First-principles data

* (112̄3)-oriented intermetallic ZrNiGa surface (#190), no spin: DFT (r2SCAN) surface energy σ 2.0 J m-2
* vanadium manganese phosphide (VMn₃P₄) (#6): DFT (r2SCAN) average voltage vs. Li down to 0.05 V 0.67 V, capacity for lithium uptake on discharge to 0.05 V 947 mAh/g, ΔV/V (Li half-cell, discharged to 0.05 V) 173 %
* As1 Cd1 P1 Si1 (#9): DFT (r2SCAN) net spin moment 0.0 Bohr magnetons per atom
* BiZrO4 (P-1): DFT (r2SCAN) net spin moment 0.0 Bohr magnetons per atom
* titanium silicide (Ti₃Si₂) (#127): DFT (r2SCAN) E_form -0.8 eV/atom
* gadolinium tantalum carbide (GdTaC₂) (#166): DFT (r2SCAN) bulk elastic modulus 213 GPa
* tantalum aluminum antimonide (Ta₆AlSb) (#200), (210) surface plane: DFT (PBEsol) surface energy σ 2.4 J m-2
* praseodymium titanium germanide (PrTiGe) (#129): DFT-LDA density 6.81 g/cm^3, E_hull (compound itself excluded from the hull) 21 meV per atom, density of states at the Fermi level 1.41 per eV per atom